PtPb [P63/mmc]
functional: DFT (r2SCAN)
mass per unit volume: 14.97 g/cm^3
ΔE vs. competing phases: -60 meV/atom
cohesion energy: 4.56 eV/atom
Fermi-level density of states: 0.48 per eV per atom

Re5Tc2CN2 [P-6m2, hexagonal]
functional: DFT (r2SCAN)
bulk modulus K: 403 GPa

ordered Hg0.5Cd0.5 [P6_3/mmc, hexagonal]
functional: r²SCAN+rVV10
G-modulus: 4 GPa
modulus of elasticity in tension: 11 GPa

KNdW2O8 [I-4, tetragonal]
functional: DFT (r2SCAN)
bulk modulus K: 79 GPa

Ca2IrSi3 [P6/mmm, hexagonal], (10-12) facet
functional: DFT (r2SCAN)
specific surface energy: 1.17 J/m2

BaSrCuScO3Te [P4/nmm, tetragonal]
functional: r²SCAN+rVV10
mass per unit volume: 5.92 g/cm^3
ΔE vs. competing phases: 32 meV/atom
cohesion energy: 5.60 eV/atom

Ta3Re [Fm-3m]
functional: PBEsol, with faces that a learned potential relaxed and DFT didn't
formation energy of a 5 nm nanoparticle from MLIP-relaxed slabs (no DFT relaxation): 0.218 eV/atom

BaNi2P4 [I4/mmm]
functional: DFT (r2SCAN)
magnetic moment per atom: 0.00 μB/atom

ScAlV2O6 [R3, rhombohedral]
functional: hybrid DFT (HSE06)
magnetic moment per atom: 0.00 μB/atom

K2ZnNiO4 [P2/c]
functional: DFT (r2SCAN)
ΔH_f: -1.31 eV/atom

Bi2Sc3SbO12 [Cmmm, orthorhombic]
functional: r²SCAN+rVV10
ΔH_f: -2.34 eV/atom

Ba5Sc2Sn2O11F2 [I4/mmm]
functional: DFT (r2SCAN)
atomic volume: 15.1 Å³ per atom

Tl2SrTe2 [R-3m, rhombohedral]
functional: the study of doping limits (r²SCAN, against HSE06's band edges)
p-type doping limit relative to the valence band maximum: -0.89 eV
n-type Fermi-level limit below E_C: 1.01 eV

CaZnSiO4 [Pnma]
functional: hybrid DFT (HSE06)
theoretical minimum direct band gap: 5.14 eV

Sc2S3 [Fddd, orthorhombic]
functional: the study of doping limits (r²SCAN, against HSE06's band edges)
p-type doping limit relative to the valence band maximum: 0.67 eV
n-type Fermi-level limit below E_C: -0.73 eV
lower of the two doping limits, each measured into the gap from its band edge: -0.73 eV

cubic K2Sn2O3
functional: hybrid DFT (HSE06)
theoretical bandgap energy: 1.91 eV

BaH2S4 [P2_1, monoclinic], start: r²SCAN
functional: G₀W₀@r²SCAN
minimum direct gap from r²SCAN-based G₀W₀: 3.07 eV
direct QP gap minus fundamental QP gap (G_0W_0 from r2SCAN): 0.00 eV

Ir2Mo3O12 [P2_13, cubic], (2 1 0) facet
functional: PET-MAD, on structures that it relaxed and DFT didn't
remark: on (210), O next to Ir, H to O
E_a(H2O(g) dissociative adsorption, MLIP//MLIP): 0.75 eV
activation energy for H2O* dissociation (ML potential energies and geometries): 1.56 eV
transition-state energy for H2O dissociation (MLIP energies and geometries): 0.75 eV
E_ads(dissociated H2O, adjacent fragments, MLIP//MLIP): 0.74 eV

V3MoC3 [I-43m, cubic]
functional: DFT (r2SCAN)
ΔH_f: -0.52 eV/atom

Cs3AsS4 [Pnma, orthorhombic]
functional: r²SCAN+rVV10
magnetic moment per atom: 0.00 μB/atom

Pd3Al4 [Cmmm]
functional: DFT (r2SCAN)
mass per unit volume: 6.63 g/cm^3
cohesion energy: 4.56 eV/atom
Fermi-level density of states: 0.316 per eV per atom

Hg4Ti8N7 [P-3m1, trigonal]
functional: DFT (r2SCAN)
atomic volume: 12.6 Å³ per atom

CsK2Sc9Te12 [C2/m, monoclinic]
functional: r²SCAN+rVV10
ΔH_f: -1.38 eV/atom

LaPd4Al [P4/mmm, tetragonal]
functional: DFT (r2SCAN)
G-modulus: 50 GPa
modulus of elasticity in tension: 133 GPa